Calculated properties

MnFeB2 (space group Imm2)
functional: GGA-PBEsol
ρ: 6.662 g/cm^3
nearest-neighbor distance averaged over all atoms: 1.860 Å
lattice parameter a: 2.630 Å
b-axis length: 4.604 Å
c lattice constant: 5.451 Å
mean Mn-site bond distance (CN = 6): 2.047 Å

LiNbPtCd (space group F-43m, cubic)
functional: r²SCAN
ρ: 10.57 g/cm^3
nearest-neighbor distance averaged over all atoms: 2.749 Å
lattice parameter a: 6.349 Å
mean Cd-site bond distance (CN = 8): 2.749 Å

ordered SrSe0.25S0.75 (space group Pm-3m, cubic)
functional: r²SCAN
ρ: 3.831 g/cm^3
nearest-neighbor distance averaged over all atoms: 3.054 Å
lattice parameter a: 6.108 Å
average distance from S to its 6 nearest neighbors: 3.054 Å
average distance from Se to its 6 nearest neighbors: 3.054 Å

ordered As2Se0.5S0.5 (space group P-1, triclinic)
functional: r2SCAN+rVV10
ρ: 4.403 g/cm^3
nearest-neighbor distance averaged over all atoms: 2.369 Å
lattice parameter a: 5.732 Å
b-axis length: 6.927 Å
c lattice constant: 8.462 Å
mean As-site bond distance (CN = 3): 2.436 Å

Hf3MoC4 (space group Pm-3m)
functional: r²SCAN
ρ: 11.91 g/cm^3
nearest-neighbor distance averaged over all atoms: 2.279 Å
lattice parameter a: 4.559 Å
mean Mo-site bond distance (CN = 6): 2.279 Å

CoPtCu10 (space group C2/m, monoclinic)
functional: r²SCAN
ρ: 10.37 g/cm^3
nearest-neighbor distance averaged over all atoms: 2.523 Å
lattice parameter a: 7.319 Å
b-axis length: 7.240 Å
c lattice constant: 5.676 Å
β angle of the conventional unit cell: 108.7 °

Au4In3 (space group I4/mmm)
functional: r²SCAN
ρ: 13.24 g/cm^3
nearest-neighbor distance averaged over all atoms: 2.764 Å
lattice parameter a: 3.807 Å
c lattice constant: 19.60 Å
mean In-site bond distance (CN = 10): 2.998 Å

Y3Ru2Zn (space group P4/mmm, tetragonal)
functional: GGA-PBEsol
ρ: 7.404 g/cm^3
nearest-neighbor distance averaged over all atoms: 2.919 Å
lattice parameter a: 3.390 Å
c lattice constant: 10.43 Å
mean Zn-site bond distance (CN = 14): 3.218 Å